First-principles data

Ca3YZr2N6 in C2/m, (010)-oriented surface, film 15.1 angstroms in thickness
functional: HISS
work function: 4.11 eV

Ta2Sn3S2Se8 in P3m1, neutral missing Se atom (site 6 of 8), 45-atom supercell, referenced to the pure elements
functional: rVV10
defect formation energy: 0.93 eV

AgCl in R3m, substitutional Se on the Cl site (site 2 of 4), site fraction 1/16
functional: DFT (PBEsol)
substitution energy: 1.39 eV

In2Te, (110)-oriented film, roughly 12 Å in thickness, outermost In sites occupied by Ag
functional: DFT (r2SCAN)
density of states within about 0.2 eV of the Fermi level: 0.153 states/eV per atom

MnCu2TeO6 in R3, neutral antisite Mn on the Te sublattice, 40-atom supercell
functional: DFT (PBEsol)
remark: doubtful
mean outward shift of the defect site's first shell of neighbours: -0.170 Å
largest shift of a host atom: 0.651 Å

LiCl2 in P-1
functional: GW (G₀W₀@r2SCAN)
calculated widest gap near the Fermi level: 5.894 eV
calculated gap between filled and empty levels: 5.894 eV

TaNb2C2 in R-3m, (11-20)-oriented surface, film 6.3 angstroms in thickness
functional: DFT (r2SCAN)
mean distance to the nearest neighbour: 2.084 Å
distance between the film's outermost nuclei: 4.664 Å
shortest distance between two atoms: 2.005 Å

Ca3Cu4Si2 in C2/m
functional: hybrid DFT (HSE06)
calculated band gap: 0.00 eV

Ru3IrCu2Al6 in P4/mmm, neutral interstitial O atom, 48-atom supercell, referenced to the pure elements
functional: r2SCAN+rVV10
defect formation energy: -2.25 eV

Mg3Ag4Al in R-3m, substitutional Cd on the Al site, site fraction 1/4
functional: DFT (r2SCAN)
substitution energy: 0.05 eV

perovskite KUO3, substitutional Mo on the U site, site fraction 1/7
functional: hybrid DFT (HSE06)
remark: doubtful
calculated widest gap near the Fermi level: 1.593 eV

Sr3Mg2 in P4/mmm
functional: AM05
volume: 38.2 Å³ per atom

Ca2Ir3Si in R-3m
functional: DFT (r2SCAN)
density of states within about 0.4 eV of the Fermi level: 0.586 states/eV per atom

SrRhGe3 in I4mm
functional: MGGAC
density of states within about 0.2 eV of the Fermi level: 0.337 states/eV per atom

HP2-SiS2 in P2_1/c, substitutional Bi on the Si site (site 1 of 3), site fraction 1/12
functional: DFT (r2SCAN)
lattice constant a: 7.513 Å
lattice constant b: 7.545 Å
lattice constant c: 15.30 Å
mean distance from the doped site to its 4 nearest neighbours: 2.613 Å
change in volume per atom: 3.896 %

BaPdIn in P-62m
functional: hybrid DFT (HSE06)
calculated band gap: 0.00 eV

Ti3Cu4Al2 in P-3m1
functional: DFT (LDA)
net moment: 0.13 μB per atom

Sr2ZnGa2 in C2/m
functional: MACE-MPA-0 (machine-learned potential)
lowest optical phonon at the zone centre (negative if imaginary): 47.00 cm⁻¹

Au2Ag3 in C2/m, (001) surface, 4.5 Å film
functional: r2SCAN+SOC
density of states within about 0.2 eV of the Fermi level: 0.223 states/eV per atom

NbW in P4/nmm
functional: r2SCAN+SOC
density of states within about 0.2 eV of the Fermi level: 0.624 states/eV per atom
mean Fermi velocity: 6.948 10⁵ m/s

Zn3Se2Te in C222, neutral interstitial H atom, 24-atom supercell, referenced to the pure elements
functional: hybrid DFT (HSE06)
remark: doubtful: it includes the strain energy of another functional's geometry
defect formation energy: 2.50 eV

MoNi7 in P-6m2, neutral antisite Mo on the Ni sublattice (site 3 of 3), 24-atom supercell
functional: DFT (r2SCAN)
density of states within about 0.4 eV of the Fermi level: 1.250 states/eV per atom

ordered MoVSe3.5Te0.5 in Cm, substitutional Cr on the vanadium site (next to 4 Se and 2 Te), site fraction 1/4
functional: rVV10
substitution energy: 0.75 eV

ScCu9Al2 in C2/m, neutral Cu-on-Al antisite, 36-atom cell
functional: DFT (PBEsol)
density of states within about 0.4 eV of the Fermi level: 0.467 states/eV per atom

Co4PtNi4 in I4/mmm, (110)-oriented surface, film 10.6 angstroms in thickness
functional: DFT (PBEsol)
density of states within about 0.2 eV of the Fermi level: 1.109 states/eV per atom
spin polarisation near the Fermi level: -70.01 %
largest spin moment on one atom: 1.938 μB

InGa2PSb2 in Cm
functional: hybrid DFT (HSE06)
calculated band gap: 0.52 eV

Rh4Cu in R-3m, (10-11)-oriented surface, film 6.9 angstroms in thickness
functional: DFT (r2SCAN)
mean distance to the nearest neighbour: 2.557 Å
distance between the film's outermost nuclei: 5.993 Å
shortest distance between two atoms: 2.547 Å

3R beta-CuCNS in R3m, Mn substituting for Cu, 1 in 8
functional: DFT (r2SCAN)
lattice constant a: 3.801 Å
lattice constant c: 16.42 Å
mean distance from the doped site to its nearest neighbour: 1.921 Å
change in volume per atom: 1.028 %

Ni2PtF8 in C2/m, (001)-oriented surface, film 4.2 angstroms in thickness
functional: r2SCAN+rVV10
remark: not the ground state
electron affinity: 5.58 eV

La8As3PSe4 in C2
functional: optPBE-vdW
remark: doubtful: it includes the strain energy of another functional's geometry
energy of formation: -1.89 eV per atom

TiNi2Sn in Fm-3m, substitutional Sb on the Sn site, site fraction 1/8
functional: TM
remark: doubtful: it includes the strain energy of another functional's geometry
substitution energy: 0.16 eV

TiTaC2 in P-3m1, (10-10) surface, 8.9 Å film
functional: DFT (PBEsol)
surface energy: 4.05 J/m²